Calculated properties

Within GFN1-xTB (tight binding), InGaN2 [P3m1] is found to have a cell volume per atom of 15.0 Å3/atom.

C8 Si7 Sn1 [R3m, rhombohedral] was studied in DFT-PBEsol, where its computed minimum direct band gap equals 2.175 eV.